Simulation summary

We ran HISS on the (001) face of Au6Ag2In (#12) (8.2-Å-thick slab) (remark: doubtful) and found that its WF is 4.96 eV. We ran r2SCAN on Fe2NiSn3 (#65) and found that its magnetic moment per atom is 0.78 μB/atom.